## La$_4$GaN$_2$ [Cmcm]
r²SCAN results
density: 6.51 g/cm³

## ZrFeB4 [Pbam]
r²SCAN results
nearest neighbours (B–B): 1.70 Å
nearest neighbours (Fe–B): 2.17 Å
nearest neighbours (Zr–B): 2.50 Å

## γ-CoV$_2$O$_6$
r²SCAN+U results
bulk over shear modulus: 1.81
longitudinal sound speed: 6.36 km/s
transverse sound speed: 3.59 km/s
mean sound speed: 3.99 km/s
Debye temperature: 533 K
minimum lattice thermal conductivity: 1.5 W/(m K)

## LiSrSmS$_3$ [C2/m]
r²SCAN shifted to the HSE06 gap results
remark: 4f levels left out
theoretical onset above band gap: 0.63 eV
onset of direct absorption at 10 per μm: 3.65 eV
direct absorption at 589 nm: 0.00 per μm
efficiency of an ideal solar cell 0.5 μm thick by direct absorption: 3.9 %

## La$_3$Ga$_2$Si$_2$ [C2/m]
r²SCAN results
mean Bader basin volume (La): 24.2 Å³
mean Bader basin volume (Ga): 23.5 Å³
mean Bader basin volume (Si): 26.9 Å³

## MoMnFe$_2$ [F-43m]
r²SCAN results
wavelength (dip in reflectance): 500 nm
reflectance (dip in reflectance): 56 %

## Ba$_4$SiP$_4$ [P-43n]
r²SCAN+rVV10 shifted to the HSE06 gap results
refractive index at long wavelengths: 2.80
electronic permittivity: 7.87
refractive index at 589 nm: 3.58
onset of direct absorption at 1 per μm: 1.79 eV
theoretical onset above band gap: 0.04 eV
onset of direct absorption at 10 per μm: 2.08 eV

## Mg4CuZn [I422]
r²SCAN results
plasma frequency: 6.66 eV
rms Fermi velocity: 10.2 ×10⁵ m/s
resistivity times mean free path: 12.0 ×10⁻¹⁶ Ω m²
lowest plasma frequency: 6.39 eV
highest plasma frequency: 6.80 eV
resistivity times mean free path along best axis: 11.5 ×10⁻¹⁶ Ω m²

## Sr$_4$Sb$_2$S [Cmce]
r²SCAN+rVV10 results
electron mass (along c): 0.23 m_e
electron mass (along b): 0.53 m_e
electron mass (along a): 0.97 m_e

## LiInAs [P-3m1]
r²SCAN results
r2SCAN gap without the coupling: 0.26 eV

## GdWO$_4$I [C2/m]
r²SCAN results
field gradient Vzz (Gd): 7.66 ×10²¹ V/m²
field gradient's asymmetry (Gd): 0.34
quadrupole coupling size (Gd): 235 MHz
highest NQR line (Gd): 120 MHz
field gradient Vzz (W): 18.8 ×10²¹ V/m²
field gradient's asymmetry (W): 0.35

## TiNF [P4/nmm]
r²SCAN results
quadrupole coupling size (N): 0.839 MHz
highest NQR line (N): 0.629 MHz
field gradient Vzz (F): 5.63 ×10²¹ V/m²
field gradient's asymmetry (F): 0.00